## P substituting for Co at the Σ9 (221)[1-10] symmetric tilt grain boundary in fluorite CoSi2, one solute atom per 1.27 nm²
DFT (PBEsol) results
remark: not checked against measurements
segregation energy at the most stable site, relative to a substitutional site in bulk CoSi₂ (negative = favorable segregation): -0.02 eV

## substitution of Si by Ti at the coincidence interface formed by the Si-terminated (111) surface of CoSi₂ and the (0001) surface of β-Si₃N₄, substitutional at the most loosely packed Si site, 0.49 nm² per solute, 4:1 supercell matching, rotation 0°, in-plane strain in Si₃N₄ of -1.2% and -1.2%
r2SCAN meta-GGA results
remark: not checked against measurements; an idealized interface, with no sites tried inside the Si3N4
energy change on moving the solute from a substitutional site in bulk CoSi₂ to the segregation site: 0.04 eV

## As incorporated on the Si sublattice where Si-terminated CoSi₂(111) meets Ta-terminated WC-type TaN(0001) in a coincidence lattice, A = 0.86 nm² per solute, coincidence lattice of 7:12 surface meshes, azimuthal rotation 10.9°, TaN strained by -2.2% and -2.2%
DFT (PBEsol) results
remark: not checked against measurements; an idealized interface, with no sites tried inside the TaN
segregation energy at the most stable site, relative to a substitutional site in bulk CoSi₂ (negative = favorable segregation): -0.40 eV

## Si-site As at the coincidence heterointerface of CoSi₂(111) (Si termination) with Ti(0001), A = 0.86 nm² per solute, coincidence lattice of 7:12 surface meshes, azimuthal rotation 10.9°, Ti strained by -2.2% and -2.2%
DFT (PBEsol) results
remark: not checked against measurements; an idealized interface, with no sites tried inside the Ti; the partner has distorted; the interface was relaxed in a higher electronic state
segregation energy at the most stable site, relative to a substitutional site in bulk CoSi₂ (negative = favorable segregation): -0.71 eV